Br4Fe3O4Sb2 [Cmce, No. 64]; r2SCAN+U+rVV10; total magnetic moment per atom: 0.00 μB per atom
K3Tb(PO4)2 [P21/m]; r²SCAN; K 3p electron count per atom (filled states): 6.0; band center ε_3p − E_VBM of occupied K states: -11.43 eV; Tb 5d electron count per atom (filled states): 1.2; band center ε_5d − E_VBM of occupied Tb states: -3.41 eV; P 3p electron count per atom (filled states): 1.1; band center ε_3p − E_VBM of occupied P states: -4.76 eV
RhSSe2Y4 [P2/m, No. 10]; r²SCAN; elastic stiffness constant C46: 14.6 GPa
C4CaLa2Ru [C2/m, No. 12]; r²SCAN (remark: metallic, and in good metals electrons carry most of the heat); Pugh's ratio B/G: 2.45; speed of longitudinal sound waves: 4.91 km s⁻¹; shear-wave speed cs: 2.52 km s⁻¹; mean sound velocity vm: 2.83 km s⁻¹; Debye temp.: 328 K; minimum lattice thermal conductivity κ_min: 0.84 W m-1 K-1
K3PmTm2O6 [C2/m]; r2SCAN shifted to the HSE06 gap; RI (long-wavelength limit): 1.81; high-frequency dielectric constant: 3.27; optical constant n at 589 nm: 1.83; Δn (long-wavelength limit): 0.074; birefringence (λ = 589 nm): 0.079; V-number: 42
AuCNiY2 [P4/mmm, No. 123]; r²SCAN; shear modulus G: 52.3 GPa; elastic modulus (E): 137 GPa; ν: 0.31; density: 8.12 g/cm³; bulk modulus: 116 GPa; universal elastic anisotropy index: 0.76
La2PdAu3 [Pmm2]; r²SCAN; shortest Pd–Au bond length: 2.68 Å; shortest Au–Au distance: 2.74 Å; shortest La–Pd bond length: 3.16 Å; shortest La–Au bond length: 3.21 Å
FeNb2Si2 [C2/m, No. 12]; r²SCAN; mean Nb Bader volume: 14.5 Å3; mean Fe Bader volume: 12.4 Å3; mean Si Bader volume: 15.0 Å3
O6Se2Ti [R3, No. 146]; r2SCAN+rVV10; hole effective mass in the ab plane: 1.6 m₀; hole eff. mass (c direction): 1.1 m₀
Cl8H2RbRu [P-1, No. 2]; r2SCAN+rVV10; Cl 3p electron count per atom (filled states): 5.3; band center ε_3p − E_VBM of occupied Cl states: -1.69 eV
AuBr2K [R-3m, No. 166]; r2SCAN+rVV10; me*: 0.55 m₀
Sc2Cu3 [Cmce]; r²SCAN; ε2^inter(3 eV): 10; ε2^inter(5 eV): 7.0
Cd3F8Hg [Pm-3m, No. 221]; r²SCAN; E_f: -2.27 eV per atom
Ca2Au3Al4Sn [P-4m2]; r²SCAN; Ca-site Vzz: 1.65 ×10²¹ V/m²; calcium electric field gradient (EFG) asymmetry parameter: 0.27; Ca quadrupolar coupling magnitude: 1.62 MHz; highest pure quadrupole resonance frequency of calcium: 0.346 MHz; Sn-site Vzz: -16.2 ×10²¹ V/m²; tin electric field gradient (EFG) asymmetry parameter: 0.00
UCo2Zn20 [Fd-3m]; r²SCAN; magnitude of ms(U) with SOC: 2.14 μB; magnitude of ms(Co) with SOC: 0.41 μB; total spin magnetic moment with spin-orbit coupling: 1.98 μB per formula unit
AlH2Cl3 [Cmcm]; r2SCAN + spin-orbit coupling; r2SCAN gap with SOC: 4.93 eV
AgAu3Ge4Sr2 [P-4m2, No. 115]; r²SCAN; Sr-site Vzz: 2.22 ×10²¹ V/m²; strontium electric field gradient (EFG) asymmetry parameter: 0.06; Sr quadrupolar coupling magnitude: 16.3 MHz; highest pure quadrupole resonance frequency of strontium: 2.72 MHz; Ag-site Vzz: -1.23 ×10²¹ V/m²; silver electric field gradient (EFG) asymmetry parameter: 0.00
FeNi4Y [Cmmm, No. 65]; r²SCAN; ε2^inter(0.5 eV): 61; ε2^inter(0.75 eV): 61; ε2^inter(1 eV): 52; ε2^inter(1.25 eV): 37; ε2^inter(1.5 eV): 31; ε2^inter(2 eV): 20
InGaHfF6 [C2]; r²SCAN; mean In Bader volume: 33.9 Å3; mean Ga Bader volume: 25.6 Å3; mean Hf Bader volume: 9.9 Å3; mean F Bader volume: 17.5 Å3
TiCr2Ni9 [P4/mmm]; r²SCAN; ε2^inter(3 eV): 21; ε2^inter(5 eV): 7.3
F4Li2Mn [P4_322, No. 95]; r2SCAN+U; shortest Li–F bond length: 1.89 Å; shortest Mn–F bond length: 2.07 Å
As4HfNi3PdTiZr [Pm, No. 6]; r²SCAN; N(EF) with SOC: 0.14 per eV per atom
InSb; GW (G0W0@HSE06); theoretical E_gap: 0.36 eV; vs measured: band gap 0.18 eV (zincblende, 298 K)
Al3La2Pd4Zn [P-4m2, No. 115]; r²SCAN; bare intraband plasma frequency ħω_p: 4.09 eV; smallest principal Drude plasma energy ħω_p: 2.74 eV; lowest bulk plasmon energy: 11.89 eV; plasmonic figure of merit −ε′/ε″ at 633 nm: 0.68; αs (opaque sample): 34 %; T_vis of a 10 nm film: 36 %